ScTiW2B6 (Amm2)
functional: r²SCAN
net magnetic moment: 0.00 μB/atom

Mg2VO3 (#8)
functional: r²SCAN
remark: the magnetic order is undecided
net magnetic moment: 0.17 μB/atom